Calculated properties

Zn2SeTe (space group P3m1) by HSE06@PBE => computed widest gap near the Fermi level 1.254 eV, computed gap between filled and empty levels 1.254 eV; vs expt.: ZnSe0.5Te0.5 (alloy, F-43m): band gap 2.3 eV